Calculated properties

| Compound | Symmetry | Method | Mean density of states in a window of roughly ±0.2 eV centred on E_F [states/eV per atom] |
|---|---|---|---|
| Ta2MoSe4Te2 | P3m1 | HISS | 0.530 |